DFT results

Compound & Space group & System & Theory & Result \\
\hline
trigonal BiInS2 & P3m1, trigonal & - & rev-vdW-DF2 & V/N 37 Å3/atom \\
In4GaPSb4 & Cm & +1% biaxial strain in the (010) plane & GGA-PBE & unit-cell edge length a 15.19 angstrom; b lattice parameter 4.512 angstrom; lattice parameter c 11.21 angstrom; ρ_calc 5.216 g/cc; average nearest-neighbour interatomic distance 2.701 angstrom; smallest first-neighbour distance of antimony 2.702 angstrom \\